Calculated properties

HSE06@PBE predicts that GaInP2 in Pmn2_1 has a calculated band gap of 1.8 eV. When GaInP2 (phase not stated) is measured, the band gap is 1.83 eV (p-type layer in tandem cell).
GW (G0W0 from PBE) gives zinc-blende ZnS (biaxial ε∥ = +2.4%, (001) plane) a calculated band gap of 3.1 eV. Experimentally, ZnS (sphalerite, F-43m) has a band gap of 3.8 eV (p-type).
PW91 gives As4CZr4 in I4/mmm a calculated band gap of 0.0 eV.
PBE+D3 predicts that AgBiCl4 in C2/m has a calculated band gap of 1.6 eV.